DFT results

D024 ZrPt₃ [P6₃/mmc, No. 194] | DFT-r2SCAN | D(E) averaged from about 0.4 eV below to about 0.4 eV above E_F 0.189 states/eV per atom
Al2 N1 Sc6 [Fm3̄m, No. 225] | HISS | D(E) averaged from about 0.4 eV below to about 0.4 eV above E_F 0.688 states/eV per atom
Nb1 S8 Sn1 Ti2 [C2, No. 5] | rVV10 | D(E) averaged from about 0.4 eV below to about 0.4 eV above E_F 0.302 states/eV per atom
Bi2 Sc3 Se1 [C2/m, No. 12] | DFT-HSE06 | D(E) averaged from about 0.4 eV below to about 0.4 eV above E_F 0.349 states/eV per atom